Computed values

Crystal	Space group	Functional	Remark	Energy relative to the composition-weighted average of AlTe and AlS in their Fm-3m forms [meV atom⁻¹]
Al4 S3 Te1	#221	r2SCAN-L	doubtful: the cell and its end members may not have kept one structure	83.27